## tetragonal AgAl$_5$Se$_8$ in P$\bar{4}$2m, No. 111
r²SCAN results
K$_0$: 39 GPa